vdW-DF2 run on RuCp2 adsorbed on bare NiSi(010), in the setting Pnma, whose b is the shortest axis, coverage 0.89 per nm², intact (remark: partly dissociated, with a bond stretched by over 18%; the thin slab distorts; the surface is metastable, as it has a lower form) finished: min. d(Ru–Si), adsorbate Ru to surface Si = 2.39 Å
rev-vdW-DF2 run on atomic Ru adsorbed on Ru/Si-terminated CsCl-type RuSi(110) precovered with 14.4 Si per nm², 0.97 nm² cell finished: minimum bond length from adsorbed-species ruthenium to surface silicon = 2.32 Å, shortest adsorbate-surface Ru-Ru bond length = 2.89 Å